First-principles data

crystal & system & theory & remark & Gibbs free energy barrier at 25 °C (largest rise from the reactants or any preceding minimum) [kJ/mol] & decadic logarithm of the Eyring–Polanyi rate per bond in s⁻¹ at 25 °C with etchant at 1 mol dm⁻³ \\
\hline
aqueous reaction of HF with B(OH)2-OSi(OH)3 (a model cluster for borosilicate glass) that breaks the B–O bond & +1 explicit H2O, [etchant] = 1 M, associative route & LC-ωPBE-D3(BJ)/SMD//B3LYP-D4 & this method missed its lab check & 69.2 & 0.7 \\